methylated amorphous SiO2 with 2.8 × 10¹⁴ Si-CH3/cm² and 1.4 × 10¹⁴ OH/cm² (SiOCH model), tris(dimethylamino)silane adsorbed on a full inhibitor layer of (dimethylamino)trimethylsilane (bound by SiMe3(NMe2) + H* → SiC3H9* + C2H7N; 0.7 per nm²), supercell area 1.45 nm², p_gas = 10 Pa by transition-state theory on HSE06-D3(BJ)//r2SCAN+rVV10 (remark: not checked against measurements; one patch of a glass that a learned potential made; the slab may have a lower form; with estimated vibrations) -> log10 of the equilibrium site occupancy (fraction of sites) by the intact molecule at 250 °C, neglecting reactions -7.1
Ru(0001) (clean surface), Co(CO)3(NO) adsorbed, supercell area 1.01 nm², p_gas = 10 Pa by transition-state theory on rev-vdW-DF2//r2SCAN+rVV10 (remark: this method missed its lab check on desorption) -> log10 of the equilibrium site occupancy (fraction of sites) by the intact molecule at 250 °C, neglecting reactions 0.0
W(110) (clean surface), tetrakis(dimethylamido)molybdenum adsorbed on a full inhibitor layer of butanethiol (bound by BuSH → C4H9S* + ½ H2; 6.1 per nm²), supercell area 1.48 nm², p_gas = 10 Pa by transition-state theory on r2SCAN+rVV10 (remark: not checked against measurements; with estimated vibrations) -> log10 of the equilibrium site occupancy (fraction of sites) by the intact molecule at 250 °C, neglecting reactions -11.2
bare TiN(100), tricarbonyl(1,3-cyclohexadiene)ruthenium adsorbed on a full inhibitor layer of ethanol (bound by EtOH → C2H5O* + ½ H2; 6.7 per nm²), less one molecule per cell,, 1.78 nm² cell, gas at 10 Pa by transition-state theory on r2SCAN+rVV10 (remark: not checked against measurements; with estimated vibrations) -> log10 of the equilibrium site occupancy (fraction of sites) by the intact molecule at 250 °C, neglecting reactions -8.1
amorphous HfO2 with 6.7×10¹⁴ OH/cm², tris(cyclopentadienyl)lanthanum adsorbed on a full inhibitor layer of aniline (bound by aniline + OH* → C6H6N* + H2O; 4.2 per nm²), less one molecule per cell,, supercell area 1.19 nm², p_gas = 10 Pa by transition-state theory on r2SCAN+rVV10 (remark: not checked against measurements; one patch of a glass that a learned potential made; with estimated vibrations) -> log10 of the equilibrium site occupancy (fraction of sites) by the intact molecule at 250 °C, neglecting reactions -4.9
Cu(111) (clean surface), tricarbonyl(trimethylenemethane)ruthenium adsorbed on a full inhibitor layer of butanoic acid (bound by nPrCOOH → C4H7O2* + ½ H2; 6.1 per nm²), less one molecule per cell,, supercell area 1.48 nm², p_gas = 10 Pa by transition-state theory on rev-vdW-DF2//r2SCAN+rVV10 (remark: not checked against measurements; with estimated vibrations) -> log10 of the equilibrium site occupancy (fraction of sites) by the intact molecule at 250 °C, neglecting reactions -11.4